formula; case; functional; remark; net Bader charge of the chlorine atom in the ground state [e]; atoms-in-molecules (AIM) charge on Cl with the core vacancy present and its charge counted [e]; Bader electrons gained by the adsorbate upon core-hole creation (overestimates the charge transfer)
OH-terminated α-cristobalite SiO2(101) bearing 4.9 single Si–OH groups per square nanometer; "Cl atom (in Cl3HTa; bonded to Ta; Cl-Ta 2.25 Å) of the adsorbed product of the step O-TaCl4* + SiH4 → O-TaHCl3* + SiH3Cl (earlier: TaCl5 binds at O-H and loses Cl as HCl), surface concentration Γ = 0.61 nm⁻²"; r²SCAN on r²SCAN+rVV10 geometries; the product may have lower forms; -0.48; 0.15; 0.18